{"compound": "tetragonal Al₃Ag", "space_group": "P4/nmm, #129", "system": "(100) slab, film 8.6 angstroms in thickness", "method": "GGA-PBEsol", "density of states within about 0.2 eV of the Fermi level [states/eV per atom]": 0.372}
{"compound": "monoclinic MoNb₂Se₆", "space_group": "C2/m, #12", "method": "rVV10", "volume [Å³ per atom]": 23}
{"compound": "monoclinic Bi₂Sb₄Se₃Te₆", "space_group": "Cm, #8", "method": "PET-MAD-S 1.6+D3(BJ) (machine-learned potential)", "lowest optical phonon at the zone centre (negative if imaginary) [cm⁻¹]": 40.57}
{"compound": "triclinic Nb₂Cu₃O₈", "space_group": "P1̄, #2", "system": "Ba_Nb, substitution level 1/4", "method": "r²SCAN", "remark": "not the ground state", "largest spin moment on one atom [μB]": 0.710}
{"compound": "cubic Laves phase Cr₂Nb", "method": "N12", "density of states within about 0.4 eV of the Fermi level [states/eV per atom]": 1.157}
{"compound": "monoclinic Zn₃Cd₂MgSe₆", "space_group": "Cm, #8", "system": "neutral Oᵢ, 36-atom simulation cell, with respect to the elemental phases", "method": "r²SCAN", "formation energy [eV]": -0.3}
{"compound": "trigonal CaBaLi₂P₂", "space_group": "P3̄m1, #164", "system": "(112̄0) slab, film 6.6 angstroms in thickness", "method": "HSE06", "electron affinity [eV]": 2.2}
{"compound": "rhombohedral TaCu₃SSe₃", "space_group": "R3m, #160", "method": "AM05", "remark": "doubtful: it includes the strain energy of another functional's geometry", "formation energy [eV per atom]": -0.5}
{"compound": "orthorhombic Ni₃Al (trinickel aluminide)", "space_group": "Pmmn, #59", "system": "(100) slab, film 8.1 angstroms in thickness", "method": "MACE-MPA-0 (machine-learned potential)", "surface energy [J/m²]": 2.0}
{"compound": "orthorhombic ZnCaBaP₂", "space_group": "Cmc2₁, #36", "system": "(100) slab, film 4.2 angstroms in thickness", "method": "HSE12s+SOC", "theoretical band gap [eV]": 1.4}
{"compound": "AgGa7", "space_group": "Fm-3m", "system": "neutral Ga interstitial, 32-atom cell", "method": "HSE06", "density of states within about 0.4 eV of the Fermi level [states/eV per atom]": 0.327}
{"compound": "tetragonal Mg₃LiLa₆Sr₂", "space_group": "I4mm, #107", "method": "r²SCAN", "formation energy [eV per atom]": 0.0}
{"compound": "tetragonal Au₃Ca₂Sr", "space_group": "P4/mmm, #123", "system": "(101) slab, film 13.8 angstroms in thickness", "method": "GGA-PBEsol", "work function [eV]": 3.2}
{"compound": "VPt3", "system": "(001) film, about 9 Å thick ({0001} on the underlying hexagonal axes), with Pd for the outermost Pt", "method": "GGA-PBEsol", "mean distance to the nearest neighbour [Å]": 2.609, "height between the outermost atoms [Å]": 6.691, "distance from a replaced site to the nearest atom of the rest of the film [Å]": 2.666}
{"compound": "Sr", "space_group": "Im-3m", "system": "(111) surface, 5.4 Å film", "method": "GGA-PBEsol", "surface energy [J/m²]": 0.4}
{"compound": "Cu2InBi2Se2O4", "space_group": "I4/mmm", "system": "Sn substituting for In, 1 in 4", "method": "PET-OMat-S (machine-learned potential)", "remark": "doubtful: it includes the strain energy of another functional's geometry", "substitution energy [eV]": 0.2}
{"compound": "monoclinic HAlTeO₅", "space_group": "C2/c, #15", "method": "SCAN+rVV10", "volume [Å³ per atom]": 11}
{"compound": "tetragonal InAg₂Rh", "space_group": "P4/mmm, #123", "system": "neutral In_Rh, 32-atom simulation cell", "method": "r²SCAN", "mean outward shift of the defect site's first shell of neighbours [Å]": 0.065, "largest shift of a host atom [Å]": 0.148}
{"compound": "SnAuAs", "system": "(11-20) film, around 8 Å in thickness, indices relative to the ordered structure's axes, outermost Au exchanged for Hg", "method": "HLE17", "work function [eV]": 4.9}
{"compound": "Pd6CuZn2", "space_group": "Fmmm", "system": "(100) surface, 6.0 Å film", "method": "r²SCAN", "density of states within about 0.2 eV of the Fermi level [states/eV per atom]": 0.594}
{"compound": "Mn2AlGaGe2", "space_group": "Imma", "method": "PBEsol+SOC", "net magnetic moment [μB per atom]": 0.7}
{"compound": "orthorhombic HfB (hafnium monoboride)", "space_group": "Cmcm, #63", "system": "(100) slab, film 10.5 angstroms in thickness", "method": "GGA-PBEsol", "density of states within about 0.2 eV of the Fermi level [states/eV per atom]": 0.446}
{"compound": "triclinic Al₅Ag₄", "space_group": "P1̄, #2", "system": "(100) slab, film 12.1 angstroms in thickness", "method": "EAM (force field)", "surface energy [J/m²]": 1.2}
{"compound": "rhombohedral Nb₂CuLiSe₆", "space_group": "R3, #146", "method": "MACE-MPA-0 (machine-learned potential)", "formation energy [eV per atom]": -0.6}